Calculated properties

With PBEsol, we obtain for Ti2B2C [R-3m] (compare: mixture) a PBEsol equilibrium volume of 9.00 Å³ per atom and an E_f (PBEsol) of -1.037 eV atom⁻¹.
With PBE, we obtain for tungsten silicide [Cmcm] a magnetization M of 0.00 Bohr magnetons per atom.